Relaxed structures from a DFT study of Al on C's site at the Lomer edge dislocation in C (Fd-3m)

They can include metastable forms and reference structures, such as a clean host or a free molecule. Learned potentials proposed many of the starting structures, and made any amorphous part.

The defect in the dipole's cell (AlC559, charge -1), relaxed in r2SCAN:
560
Lattice="12.608 -12.6352 -1.2587 12.6073 12.6352 1.2585 0 0 10.0687" pbc="T T T"
C 12.607 -11.263 -0.001
C 13.981 -10.372 -0.001
C 11.469 -10.327 -0.001
C 12.908 -7.663 -0.001
C 15.444 -7.685 -0.001
C 7.976 -7.566 0
C 10.435 -7.628 0
C 11.686 -6.756 -0.001
C 14.189 -6.768 -0.001
C 16.75 -6.78 0
C 6.723 -6.734 0
C 9.223 -6.739 0
C 5.483 -4.229 0
C 7.964 -4.23 0
C 10.399 -4.132 -0.001
C 12.866 -4.07 -0.001
C 15.411 -4.032 -0.001
C 18.014 -3.97 -0.001
C 20.637 -3.97 0
C 6.723 -3.432 0
C 4.312 -3.3 0
C 9.135 -3.305 -0.001
C 11.559 -3.191 -0.001
C 14.064 -3.149 -0.001
C 16.647 -3.088 -0.001
C 22.006 -3.086 0
C 19.326 -2.997 0
C 5.926 -0.844 0
C 7.524 -0.849 0
C 0.983 -0.459 0.002
C 3.508 -0.53 0.003
C 9.951 -0.549 0
C 12.465 -0.476 0
C 15 -0.427 0
C 23.654 -0.408 0.005
C 17.608 -0.312 0
C 21.051 -0.308 0
C 12.467 -12.149 1.255
C 14.065 -9.479 1.258
C 11.559 -9.437 1.258
C 12.866 -8.559 1.258
C 15.411 -8.597 1.258
C 10.399 -8.497 1.258
C 6.722 -5.899 1.258
C 9.223 -5.892 1.258
C 11.686 -5.874 1.258
C 14.189 -5.861 1.258
C 16.75 -5.851 1.258
C 19.326 -5.847 1.258
C 5.469 -5.065 1.258
C 7.976 -5.066 1.258
C 10.435 -5.002 1.258
C 12.908 -4.966 1.258
C 15.444 -4.945 1.258
C 18.031 -4.904 1.258
C 6.724 -2.624 1.258
C 4.379 -2.433 1.258
C 9.069 -2.439 1.258
C 11.469 -2.299 1.258
C 13.979 -2.254 1.258
C 16.581 -2.184 1.258
C 22.072 -2.18 1.258
C 19.325 -2.073 1.258
C 5.64 -1.672 1.258
C 7.81 -1.676 1.258
C 3.322 -1.421 1.258
C 10.131 -1.436 1.258
C 12.605 -1.362 1.258
C 15.14 -1.311 1.258
C 23.517 -1.297 1.258
C 17.775 -1.19 1.258
C 20.884 -1.185 1.258
C 5.174 1.196 1.258
C 8.275 1.183 1.26
C 2.536 1.321 1.258
C 10.911 1.305 1.259
C 13.447 1.357 1.259
C 15.924 1.43 1.259
C 22.737 1.447 1.258
C 18.248 1.671 1.26
C 20.418 1.678 1.258
C 6.713 2.074 1.259
C 3.975 2.191 1.258
C 9.461 2.177 1.261
C 12.071 2.25 1.259
C 14.584 2.294 1.259
C 16.989 2.431 1.261
C 21.675 2.447 1.258
C 19.331 2.625 1.259
C 5.423 4.907 1.258
C 8.011 4.903 1.259
C 10.599 4.941 1.259
C 13.142 4.968 1.256
C 15.62 4.998 1.259
C 18.078 5.066 1.259
C 6.717 5.848 1.258
C 9.292 5.851 1.259
C 11.857 5.864 1.256
C 14.368 5.876 1.257
C 16.83 5.893 1.259
C 15.655 8.507 1.26
C 10.634 8.604 1.26
C 13.183 8.564 1.285
C 11.982 9.496 1.264
C 14.501 9.457 1.265
C 12.607 -11.266 2.516
C 13.981 -10.374 2.516
C 11.47 -10.329 2.516
C 12.908 -7.663 2.517
C 15.444 -7.685 2.517
C 7.976 -7.566 2.517
C 10.436 -7.628 2.517
C 11.686 -6.756 2.517
C 14.189 -6.768 2.517
C 16.75 -6.78 2.516
C 6.723 -6.734 2.517
C 9.223 -6.739 2.517
C 5.482 -4.229 2.516
C 7.964 -4.23 2.517
C 10.399 -4.132 2.517
C 12.866 -4.07 2.516
C 15.411 -4.032 2.516
C 18.014 -3.97 2.516
C 20.637 -3.97 2.516
C 6.723 -3.432 2.516
C 4.312 -3.3 2.516
C 9.135 -3.305 2.517
C 11.558 -3.191 2.516
C 14.064 -3.149 2.516
C 16.647 -3.088 2.516
C 22.006 -3.086 2.516
C 19.326 -2.997 2.516
C 7.524 -0.85 2.516
C 5.926 -0.845 2.516
C 0.983 -0.459 2.514
C 3.508 -0.53 2.513
C 9.951 -0.55 2.516
C 12.465 -0.476 2.517
C 15 -0.427 2.516
C 23.655 -0.408 2.511
C 17.608 -0.313 2.516
C 21.052 -0.308 2.516
C 5.003 0.318 2.515
C 8.443 0.307 2.517
C 2.397 0.437 2.514
C 11.052 0.422 2.517
C 13.588 0.471 2.516
C 16.103 0.543 2.516
C 22.557 0.561 2.513
C 18.535 0.845 2.516
C 20.133 0.85 2.516
C 6.717 2.999 2.517
C 4.041 3.094 2.517
C 9.397 3.084 2.517
C 11.986 3.147 2.517
C 14.494 3.189 2.517
C 16.92 3.3 2.517
C 21.742 3.31 2.517
C 19.331 3.433 2.517
C 5.405 3.974 2.517
C 8.028 3.969 2.517
C 10.634 4.031 2.517
C 13.184 4.071 2.517
C 15.655 4.13 2.517
C 18.09 4.23 2.517
C 20.571 4.234 2.517
C 16.829 6.741 2.517
C 9.294 6.781 2.517
C 11.858 6.772 2.517
C 14.366 6.76 2.517
C 15.617 7.635 2.516
C 8.012 7.731 2.517
C 10.601 7.69 2.517
C 13.142 7.675 2.517
C 14.59 10.348 2.516
C 12.067 10.391 2.516
C 13.45 11.285 2.517
C 13.183 8.564 3.748
C 12.467 -12.152 3.774
C 14.065 -9.481 3.775
C 11.559 -9.438 3.775
C 12.867 -8.56 3.775
C 15.411 -8.598 3.775
C 10.4 -8.498 3.775
C 6.724 -5.899 3.775
C 9.224 -5.892 3.775
C 11.686 -5.874 3.775
C 14.189 -5.861 3.775
C 16.749 -5.851 3.775
C 19.323 -5.847 3.774
C 5.471 -5.066 3.775
C 7.976 -5.066 3.775
C 10.436 -5.002 3.775
C 12.908 -4.966 3.775
C 15.443 -4.945 3.775
C 18.03 -4.904 3.775
C 6.724 -2.624 3.775
C 4.38 -2.432 3.773
C 9.07 -2.439 3.775
C 11.469 -2.299 3.775
C 13.979 -2.254 3.775
C 16.581 -2.184 3.775
C 22.071 -2.179 3.773
C 19.324 -2.073 3.775
C 5.64 -1.673 3.775
C 7.81 -1.676 3.775
C 3.328 -1.413 3.764
C 10.131 -1.436 3.775
C 12.605 -1.362 3.775
C 15.14 -1.311 3.775
C 23.511 -1.284 3.761
C 17.775 -1.19 3.775
C 20.884 -1.185 3.774
C 5.17 1.194 3.775
C 8.275 1.183 3.773
C 2.535 1.318 3.775
C 10.911 1.305 3.774
C 13.447 1.357 3.774
C 15.924 1.43 3.774
C 22.739 1.442 3.774
C 18.248 1.671 3.773
C 20.419 1.677 3.775
C 6.713 2.073 3.775
C 3.974 2.189 3.775
C 9.461 2.177 3.772
C 12.071 2.25 3.774
C 14.584 2.294 3.774
C 16.989 2.431 3.772
C 21.677 2.444 3.775
C 19.332 2.624 3.774
C 5.423 4.907 3.775
C 8.011 4.903 3.774
C 10.599 4.941 3.774
C 13.142 4.968 3.777
C 15.62 4.998 3.774
C 18.078 5.066 3.775
C 6.716 5.848 3.775
C 9.292 5.851 3.774
C 11.857 5.864 3.777
C 14.368 5.876 3.776
C 16.83 5.893 3.774
C 15.655 8.507 3.773
C 10.634 8.604 3.773
C 11.982 9.496 3.769
C 14.501 9.457 3.768
C 12.607 -11.267 5.034
C 13.98 -10.375 5.034
C 11.47 -10.33 5.034
C 12.908 -7.663 5.034
C 15.443 -7.685 5.033
C 7.978 -7.567 5.033
C 10.436 -7.629 5.034
C 11.687 -6.756 5.034
C 14.188 -6.769 5.034
C 16.747 -6.78 5.033
C 6.727 -6.735 5.033
C 9.225 -6.739 5.034
C 5.486 -4.23 5.033
C 7.965 -4.23 5.034
C 10.4 -4.132 5.034
C 12.866 -4.07 5.034
C 15.41 -4.032 5.034
C 18.011 -3.97 5.033
C 20.631 -3.971 5.033
C 6.725 -3.432 5.033
C 4.312 -3.302 5.033
C 9.136 -3.305 5.034
C 11.559 -3.191 5.034
C 14.063 -3.149 5.034
C 16.647 -3.088 5.033
C 22.008 -3.088 5.032
C 19.324 -2.998 5.033
C 5.925 -0.846 5.034
C 7.523 -0.85 5.034
C 0.985 -0.461 5.032
C 3.502 -0.536 5.032
C 9.951 -0.549 5.033
C 12.465 -0.476 5.033
C 15 -0.427 5.033
C 23.66 -0.414 5.031
C 17.608 -0.313 5.033
C 21.054 -0.31 5.034
C 5.001 0.315 5.034
C 8.444 0.309 5.033
C 2.395 0.434 5.033
C 11.052 0.422 5.033
C 13.588 0.471 5.033
C 16.104 0.544 5.033
C 22.56 0.556 5.034
C 18.534 0.845 5.033
C 20.133 0.849 5.034
C 6.716 2.998 5.033
C 4.04 3.093 5.034
C 9.393 3.076 5.027
C 11.984 3.142 5.031
C 14.496 3.184 5.031
C 16.925 3.293 5.027
C 21.743 3.308 5.033
C 19.333 3.432 5.033
C 5.404 3.973 5.033
C 8.024 3.966 5.032
C 10.621 4.014 5.025
C 13.183 4.067 5.034
C 15.666 4.115 5.025
C 18.093 4.228 5.032
C 20.572 4.233 5.033
C 16.832 6.741 5.032
C 9.289 6.779 5.032
C 11.853 6.773 5.034
C 14.37 6.761 5.032
C 15.619 7.635 5.033
C 8.01 7.731 5.033
C 10.6 7.689 5.032
C 13.15 7.695 4.996
C 12.05 10.415 5.017
C 14.612 10.375 5.017
C 13.454 11.295 5.027
C 13.215 8.708 6.113
C 12.467 -12.152 6.293
C 14.065 -9.481 6.292
C 11.559 -9.438 6.292
C 12.867 -8.56 6.292
C 15.411 -8.598 6.292
C 10.4 -8.498 6.292
C 6.734 -5.899 6.292
C 9.227 -5.892 6.292
C 11.687 -5.874 6.292
C 14.188 -5.861 6.292
C 16.745 -5.851 6.292
C 19.31 -5.846 6.292
C 5.489 -5.068 6.292
C 7.982 -5.066 6.292
C 10.437 -5.002 6.292
C 12.908 -4.966 6.292
C 15.442 -4.945 6.292
C 18.023 -4.905 6.292
C 6.723 -2.624 6.292
C 4.377 -2.435 6.292
C 9.069 -2.439 6.292
C 11.469 -2.299 6.292
C 13.979 -2.254 6.292
C 16.581 -2.184 6.292
C 22.077 -2.184 6.292
C 19.325 -2.074 6.292
C 5.638 -1.674 6.292
C 7.809 -1.676 6.292
C 3.317 -1.426 6.292
C 10.131 -1.435 6.292
C 12.605 -1.362 6.292
C 15.14 -1.31 6.292
C 23.524 -1.3 6.292
C 17.775 -1.19 6.292
C 20.888 -1.187 6.292
C 5.17 1.193 6.292
C 8.275 1.184 6.292
C 2.535 1.317 6.292
C 10.911 1.305 6.292
C 13.447 1.357 6.292
C 15.924 1.43 6.292
C 22.739 1.441 6.292
C 18.248 1.672 6.292
C 20.418 1.677 6.292
C 6.714 2.074 6.292
C 3.974 2.189 6.292
C 9.462 2.177 6.291
C 12.071 2.249 6.292
C 14.585 2.294 6.292
C 16.988 2.432 6.291
C 21.677 2.443 6.292
C 19.332 2.624 6.292
C 5.42 4.907 6.292
C 8.004 4.901 6.29
C 10.582 4.912 6.269
C 13.141 4.958 6.294
C 15.634 4.974 6.271
C 18.082 5.064 6.29
C 6.71 5.846 6.292
C 9.277 5.845 6.287
C 11.813 5.825 6.285
C 14.399 5.841 6.285
C 16.837 5.889 6.288
C 15.655 8.507 6.287
C 10.63 8.598 6.288
C 11.989 9.531 6.254
C 14.51 9.484 6.253
C 12.607 -11.266 7.552
C 13.981 -10.374 7.551
C 11.47 -10.329 7.551
C 12.908 -7.663 7.551
C 15.443 -7.685 7.551
C 7.978 -7.567 7.551
C 10.436 -7.629 7.551
C 11.686 -6.756 7.551
C 14.188 -6.769 7.551
C 16.747 -6.78 7.551
C 6.727 -6.735 7.551
C 9.225 -6.739 7.551
C 5.486 -4.23 7.551
C 7.965 -4.23 7.551
C 10.4 -4.132 7.551
C 12.866 -4.07 7.551
C 15.41 -4.032 7.551
C 18.011 -3.97 7.551
C 20.631 -3.971 7.551
C 6.725 -3.432 7.552
C 4.312 -3.302 7.552
C 9.136 -3.304 7.551
C 11.559 -3.191 7.551
C 14.063 -3.148 7.551
C 16.647 -3.088 7.551
C 22.008 -3.088 7.552
C 19.324 -2.998 7.552
C 5.925 -0.846 7.551
C 7.523 -0.849 7.551
C 0.985 -0.461 7.553
C 3.502 -0.535 7.553
C 9.951 -0.549 7.551
C 12.465 -0.475 7.551
C 15 -0.427 7.551
C 23.66 -0.414 7.553
C 17.608 -0.312 7.551
C 21.053 -0.309 7.551
C 5.001 0.315 7.551
C 8.444 0.309 7.551
C 2.395 0.434 7.552
C 11.052 0.422 7.551
C 13.588 0.471 7.551
C 16.104 0.544 7.551
C 22.56 0.556 7.551
C 18.534 0.846 7.551
C 20.133 0.849 7.551
C 6.717 2.998 7.551
C 4.04 3.093 7.551
C 9.395 3.079 7.551
C 11.985 3.141 7.551
C 14.496 3.184 7.551
C 16.922 3.297 7.551
C 21.743 3.309 7.551
C 19.332 3.433 7.551
C 5.404 3.973 7.551
C 8.025 3.967 7.551
C 10.627 4.017 7.551
C 13.184 4.064 7.551
C 15.661 4.12 7.551
C 18.092 4.229 7.551
C 20.572 4.233 7.551
C 11.657 6.631 7.551
C 14.526 6.627 7.551
C 16.862 6.743 7.551
C 9.246 6.784 7.551
C 15.649 7.616 7.551
C 7.986 7.726 7.551
C 10.544 7.659 7.551
Al 13.102 7.675 7.551
C 12.08 10.397 7.551
C 14.589 10.352 7.551
C 13.451 11.287 7.551
C 12.467 -12.149 8.812
C 14.065 -9.479 8.809
C 11.559 -9.437 8.809
C 12.866 -8.559 8.809
C 15.411 -8.597 8.809
C 10.4 -8.498 8.809
C 6.724 -5.899 8.81
C 9.224 -5.892 8.81
C 11.686 -5.874 8.809
C 14.189 -5.861 8.809
C 16.749 -5.851 8.81
C 19.323 -5.847 8.81
C 5.471 -5.066 8.81
C 7.976 -5.066 8.81
C 10.436 -5.002 8.81
C 12.908 -4.966 8.809
C 15.443 -4.945 8.81
C 18.03 -4.904 8.81
C 6.725 -2.624 8.81
C 4.38 -2.431 8.812
C 9.07 -2.439 8.81
C 11.469 -2.299 8.81
C 13.979 -2.254 8.809
C 16.581 -2.184 8.81
C 22.071 -2.179 8.812
C 19.323 -2.072 8.81
C 5.64 -1.672 8.81
C 7.81 -1.675 8.81
C 3.328 -1.413 8.821
C 10.131 -1.435 8.81
C 12.606 -1.362 8.81
C 15.14 -1.31 8.81
C 23.511 -1.284 8.823
C 17.775 -1.19 8.81
C 20.883 -1.185 8.81
C 5.17 1.194 8.81
C 8.275 1.184 8.81
C 2.536 1.318 8.81
C 10.911 1.305 8.81
C 13.447 1.357 8.81
C 15.924 1.43 8.81
C 22.739 1.442 8.81
C 18.247 1.672 8.81
C 20.418 1.677 8.809
C 6.714 2.074 8.81
C 3.975 2.189 8.81
C 9.462 2.178 8.811
C 12.071 2.249 8.81
C 14.585 2.294 8.81
C 16.988 2.432 8.811
C 21.677 2.444 8.809
C 19.332 2.625 8.81
C 5.42 4.907 8.81
C 8.004 4.901 8.812
C 10.582 4.912 8.833
C 13.141 4.958 8.808
C 15.634 4.974 8.831
C 18.082 5.064 8.811
C 6.71 5.847 8.81
C 9.277 5.845 8.814
C 11.813 5.825 8.816
C 14.399 5.841 8.816
C 16.837 5.889 8.813
C 15.655 8.506 8.814
C 10.63 8.598 8.814
C 11.989 9.53 8.848
C 14.51 9.484 8.848
C 13.215 8.708 8.989
C 5.003 0.318 10.07
C 8.444 0.309 10.069
C 2.397 0.437 10.07
C 11.052 0.422 10.069
C 13.588 0.471 10.069
C 16.104 0.544 10.068
C 22.557 0.561 10.072
C 18.533 0.846 10.069
C 20.132 0.851 10.069
C 6.716 2.998 10.069
C 4.04 3.094 10.068
C 9.393 3.076 10.075
C 11.984 3.142 10.071
C 14.496 3.185 10.071
C 16.925 3.293 10.075
C 21.743 3.31 10.068
C 19.332 3.433 10.069
C 5.404 3.973 10.068
C 8.024 3.966 10.07
C 10.621 4.014 10.077
C 13.183 4.067 10.068
C 15.666 4.115 10.077
C 18.093 4.228 10.07
C 20.572 4.234 10.068
C 16.832 6.741 10.069
C 9.289 6.779 10.07
C 11.853 6.773 10.068
C 14.37 6.761 10.07
C 15.619 7.635 10.069
C 8.01 7.731 10.069
C 10.6 7.689 10.07
C 13.15 7.695 10.106
C 12.05 10.415 10.085
C 14.612 10.375 10.085
C 13.454 11.295 10.075
